ordered Hf0.5Ti0.5S2, nanosheet by HSE => calculated bandgap energy 1.26 eV